Q: What does DFT-r2SCAN give for TaN (tantalum nitride) [P-6m2, No. 187] (WC prototype, relaxed (0001)[1-100] shear at fixed hydrostatic pressure P = 8 GPa, stress and strain referenced to the unsheared crystal at P)?
A: The shear stress based on instantaneous area at a shear strain γ of 1.4% is 3.78 GPa, the shear stress based on instantaneous area at a shear strain γ of 3.5% is 9.39 GPa, the shear stress based on instantaneous area at a shear strain γ of 7% is 18.3 GPa, the shear stress based on instantaneous area at a shear strain γ of 10.5% is 25.9 GPa, the shear stress based on instantaneous area at a shear strain γ of 14% is 30.9 GPa and the shear stress based on instantaneous area at a shear strain γ of 16.4% is 31.8 GPa.

Task: estimate the RPBE result for an ordered alloy with In on 1 of 2 Ga sites in GaN [P63mc] (wurtzite structure, neutral GaInN2 cell of symmetry P3m1, In fills whole (0001) planes, in shear on (10-10) along [-12-10], other stresses relaxed).
Answer: shear stress based on instantaneous area at a shear strain γ of 1.4% 0.94 GPa, shear stress based on instantaneous area at a shear strain γ of 3.5% 2.34 GPa, shear stress based on instantaneous area at a shear strain γ of 7% 4.58 GPa, shear stress based on instantaneous area at a shear strain γ of 10.5% 6.60 GPa, shear stress based on instantaneous area at a shear strain γ of 14% 8.37 GPa and shear stress based on instantaneous area at a shear strain γ of 17.5% 9.80 GPa

Task: estimate the DFT-r2SCAN result for Ga$_{2}$O$_{3}$ (gallium oxide) [C2/m, No. 12] (β-Ga₂O₃ prototype, setting b < c < a, β = 104°, shear in the (001)[010] slip system, other σ$_{ij}$ = 0).
Answer: shear stress based on instantaneous area at a shear strain γ of 1.4% 0.72 GPa, shear stress based on instantaneous area at a shear strain γ of 3.5% 1.76 GPa, shear stress based on instantaneous area at a shear strain γ of 7% 3.26 GPa, shear stress based on instantaneous area at a shear strain γ of 8.8% 3.76 GPa, shear stress based on instantaneous area at a shear strain γ of 9.4% 3.84 GPa and shear stress based on instantaneous area at a shear strain γ of 10.5% 3.69 GPa

Q: What does RPBE give for Ge [Fd-3m] (under a constant hydrostatic pressure of 8 GPa, in shear on (111) along [11-2], other stresses relaxed, stress and strain counted from the hydrostatic state)?
A: The shear stress based on instantaneous area at a shear strain γ of 1.4% is 0.59 GPa, the shear stress based on instantaneous area at a shear strain γ of 3.5% is 1.41 GPa, the shear stress based on instantaneous area at a shear strain γ of 7% is 2.60 GPa, the shear stress based on instantaneous area at a shear strain γ of 10.5% is 3.49 GPa, the shear stress based on instantaneous area at a shear strain γ of 14% is 4.05 GPa and the shear stress based on instantaneous area at a shear strain γ of 17.5% is 4.38 GPa.

Task: estimate the DFT-PBEsol result for CaF$_{2}$ (calcium fluoride) [Fm-3m, No. 225] (CaF2-type, under pure shear stress on (001) along [110]).
Answer: shear stress based on instantaneous area at a shear strain γ of 1.4% 0.45 GPa, shear stress based on instantaneous area at a shear strain γ of 3.5% 1.14 GPa, shear stress based on instantaneous area at a shear strain γ of 7% 2.24 GPa, shear stress based on instantaneous area at a shear strain γ of 10.5% 3.25 GPa, shear stress based on instantaneous area at a shear strain γ of 14% 4.17 GPa and shear stress based on instantaneous area at a shear strain γ of 17.5% 4.88 GPa

Q: What does DFT-r2SCAN give for HfO2 [P21/c] (baddeleyite structure, axes a < b < c, β = 100°, in shear on (110) along [00-1], other stresses relaxed)?
A: The shear stress based on instantaneous area at a shear strain γ of 1.4% is 1.28 GPa, the shear stress based on instantaneous area at a shear strain γ of 3.5% is 3.18 GPa, the shear stress based on instantaneous area at a shear strain γ of 7% is 6.17 GPa, the shear stress based on instantaneous area at a shear strain γ of 8.8% is 7.48 GPa, the shear stress based on instantaneous area at a shear strain γ of 10.5% is 8.45 GPa and the shear stress based on instantaneous area at a shear strain γ of 11.3% is 8.65 GPa.

Q: What does DFT-PBEsol give for GaAs (gallium arsenide) [F-43m, No. 216] (pure shear stress on the (001) plane in the [110] direction)?
A: The shear stress based on instantaneous area at a shear strain γ of 21% is 9.24 GPa, the shear stress based on instantaneous area at a shear strain γ of 24.5% is 9.97 GPa, the shear stress based on instantaneous area at a shear strain γ of 28% is 10.3 GPa and the shear stress based on instantaneous area at a shear strain γ of 31.5% is 9.99 GPa.

Task: estimate the DFT-r2SCAN result for La$_{2}$O$_{3}$ (lanthanum oxide) [P-3m1, No. 164] (A-type structure, in shear on (0001) along [-12-10], other stresses relaxed) (remark: the indices depend on the axes' setting, which may be turned 180° about c from the usual one).
Answer: shear stress based on instantaneous area at a shear strain γ of 21% 5.04 GPa

Task: estimate the DFT-PBEsol result for an ordered alloy with Be on 1 of 8 Al sites in AlN [P63mc] (wurtzite structure, neutral Al7BeN8 cell of symmetry P3m1, in shear on (10-10) along [-12-10], other stresses relaxed).
Answer: shear stress based on instantaneous area at a shear strain γ of 21% 14.4 GPa and shear stress based on instantaneous area at a shear strain γ of 24.5% 14.0 GPa

Task: estimate the RPBE result for an ordered substitutional alloy with Sb occupying 1/16 of the Si sites in Si (silicon) [Fd-3m, No. 227] (F-43m Si$_{15}$Sb cell, zero net charge, (111)[11-2] shear deformation with all other strains free to relax).
Answer: shear stress based on instantaneous area at a shear strain γ of 21% 5.58 GPa, shear stress based on instantaneous area at a shear strain γ of 24.5% 6.23 GPa, shear stress based on instantaneous area at a shear strain γ of 28% 6.53 GPa, shear stress based on instantaneous area at a shear strain γ of 31.5% 6.60 GPa, shear stress based on instantaneous area at a shear strain γ of 35% 6.55 GPa and shear stress based on instantaneous area at a shear strain γ of 38.5% 6.49 GPa

Q: What does DFT-PBEsol give for WSi$_{2}$ (tungsten disilicide) [I4/mmm, No. 139] (C11b, [100](011) shear, all other σ$_{ij}$ = 0) (remark: past the first instability in r2SCAN)?
A: The shear stress based on instantaneous area at a shear strain γ of 17.5% is 27.8 GPa, the shear stress based on instantaneous area at a shear strain γ of 19.2% is 27.5 GPa and the shear stress based on instantaneous area at a shear strain γ of 21% is 25.8 GPa.

Q: What does RPBE give for BN [F-43m] (in shear on (111) along [1-10], other stresses relaxed)?
A: The shear stress based on instantaneous area at a shear strain γ of 1.4% is 4.67 GPa, the shear stress based on instantaneous area at a shear strain γ of 3.5% is 11.6 GPa, the shear stress based on instantaneous area at a shear strain γ of 7% is 22.9 GPa, the shear stress based on instantaneous area at a shear strain γ of 10.5% is 33.6 GPa, the shear stress based on instantaneous area at a shear strain γ of 14% is 43.3 GPa and the shear stress based on instantaneous area at a shear strain γ of 17.5% is 51.9 GPa.

Task: estimate the RPBE result for Al$_{2}$O$_{3}$ (alumina) [R-3c, No. 167] (corundum-type, under pure shear stress along [0-111] on (01-12)).
Answer: shear stress based on instantaneous area at a shear strain γ of 15.8% 23.1 GPa, shear stress based on instantaneous area at a shear strain γ of 16.6% 22.8 GPa and shear stress based on instantaneous area at a shear strain γ of 17.5% 14.8 GPa

Task: estimate the DFT-PBEsol result for InP [F-43m] (in shear on (001) along [110], other stresses relaxed).
Answer: shear stress based on instantaneous area at a shear strain γ of 21% 7.70 GPa, shear stress based on instantaneous area at a shear strain γ of 24.5% 8.39 GPa, shear stress based on instantaneous area at a shear strain γ of 28% 8.89 GPa, shear stress based on instantaneous area at a shear strain γ of 30.2% 8.96 GPa, shear stress based on instantaneous area at a shear strain γ of 31.5% 8.95 GPa and shear stress based on instantaneous area at a shear strain γ of 33.2% 8.78 GPa

Q: What does DFT-PBEsol give for ZrB$_{2}$ (zirconium diboride) [P6/mmm, No. 191] (structure type AlB$_{2}$, shear plane (11-22), shear direction [-1-123], other σ$_{ij}$ = 0)?
A: The shear stress based on instantaneous area at a shear strain γ of 21% is 35.4 GPa, the shear stress based on instantaneous area at a shear strain γ of 24.5% is 39.0 GPa, the shear stress based on instantaneous area at a shear strain γ of 28% is 41.5 GPa, the shear stress based on instantaneous area at a shear strain γ of 31.5% is 42.4 GPa, the shear stress based on instantaneous area at a shear strain γ of 35% is 42.6 GPa and the shear stress based on instantaneous area at a shear strain γ of 38.5% is 42.1 GPa.

Task: estimate the DFT-r2SCAN result for Cu (copper) [Fm-3m, No. 225] ([11-2] shear on (111) at fixed hydrostatic p = 8 GPa, other σ$_{ij}$ relaxed, σ and ε taken with respect to the unsheared state at p).
Answer: shear stress based on instantaneous area at a shear strain γ of 1.4% 0.57 GPa, shear stress based on instantaneous area at a shear strain γ of 3.5% 1.28 GPa, shear stress based on instantaneous area at a shear strain γ of 7% 2.14 GPa, shear stress based on instantaneous area at a shear strain γ of 10.5% 2.58 GPa, shear stress based on instantaneous area at a shear strain γ of 11.4% 2.62 GPa and shear stress based on instantaneous area at a shear strain γ of 12.2% 2.64 GPa

Task: estimate the DFT-r2SCAN result for Al (aluminum) [Fm-3m, No. 225] (pure shear stress on the (110) plane in the [001] direction).
Answer: shear stress based on instantaneous area at a shear strain γ of 1.4% 0.67 GPa, shear stress based on instantaneous area at a shear strain γ of 3.5% 1.66 GPa, shear stress based on instantaneous area at a shear strain γ of 7% 3.29 GPa, shear stress based on instantaneous area at a shear strain γ of 10.5% 4.93 GPa, shear stress based on instantaneous area at a shear strain γ of 14% 6.40 GPa and shear stress based on instantaneous area at a shear strain γ of 17.5% 7.72 GPa

Task: estimate the DFT-PBEsol result for C (carbon) [Fd-3m, No. 227] (pure shear stress on the (001) plane in the [100] direction).
Answer: shear stress based on instantaneous area at a shear strain γ of 21% 106.4 GPa, shear stress based on instantaneous area at a shear strain γ of 24.5% 118.5 GPa and shear stress based on instantaneous area at a shear strain γ of 28% 127.6 GPa

Task: estimate the RPBE result for PtAl$_{2}$ (platinum dialuminide) [Fm-3m, No. 225] (CaF2-type, under pure shear stress on (001) along [100]).
Answer: shear stress based on instantaneous area at a shear strain γ of 1.4% 0.64 GPa, shear stress based on instantaneous area at a shear strain γ of 3.5% 1.50 GPa, shear stress based on instantaneous area at a shear strain γ of 7% 2.43 GPa and shear stress based on instantaneous area at a shear strain γ of 8.8% 2.85 GPa

Q: What does DFT-PBEsol give for SrTiO$_{3}$ (strontium titanate) [Pm-3m, No. 221] (cubic perovskite structure, relaxed shear deformation along [1-10] on (110)) (remark: in r2SCAN the structure is unstable, or nearly so, even before it's strained)?
A: The shear stress based on instantaneous area at a shear strain γ of 1.4% is 1.71 GPa, the shear stress based on instantaneous area at a shear strain γ of 3.5% is 4.25 GPa, the shear stress based on instantaneous area at a shear strain γ of 7% is 8.35 GPa, the shear stress based on instantaneous area at a shear strain γ of 10.5% is 12.1 GPa, the shear stress based on instantaneous area at a shear strain γ of 14% is 15.5 GPa and the shear stress based on instantaneous area at a shear strain γ of 17.5% is 18.2 GPa.

Q: What does DFT-PBEsol give for HfN [Fm-3m] (in shear on (001) along [110], other stresses relaxed)?
A: The shear stress based on instantaneous area at a shear strain γ of 35% is 28.8 GPa.

Task: estimate the RPBE result for W [Im-3m] (in shear on (110) along [1-11], other stresses relaxed).
Answer: shear stress based on instantaneous area at a shear strain γ of 1.4% 2.14 GPa, shear stress based on instantaneous area at a shear strain γ of 3.5% 5.22 GPa, shear stress based on instantaneous area at a shear strain γ of 7% 9.89 GPa, shear stress based on instantaneous area at a shear strain γ of 10.5% 13.6 GPa, shear stress based on instantaneous area at a shear strain γ of 14% 16.2 GPa and shear stress based on instantaneous area at a shear strain γ of 17.5% 16.9 GPa

Q: What does RPBE give for Ir [Fm-3m] (in shear on (111) along [1-10], other stresses relaxed) (remark: past the first instability in r2SCAN)?
A: The shear stress based on instantaneous area at a shear strain γ of 12.2% is 19.1 GPa, the shear stress based on instantaneous area at a shear strain γ of 14% is 19.9 GPa, the shear stress based on instantaneous area at a shear strain γ of 15.8% is 19.8 GPa and the shear stress based on instantaneous area at a shear strain γ of 17.5% is 18.7 GPa.

Task: estimate the RPBE result for ZnO (zinc oxide) [P6$_{3}$mc, No. 186] (wurtzite, (11-20)[0001] shear, all other stress components relaxed) (remark: past the first instability in r2SCAN).
Answer: shear stress based on instantaneous area at a shear strain γ of 28% 9.95 GPa, shear stress based on instantaneous area at a shear strain γ of 31.5% 10.7 GPa, shear stress based on instantaneous area at a shear strain γ of 35% 10.5 GPa and shear stress based on instantaneous area at a shear strain γ of 38.5% 3.36 GPa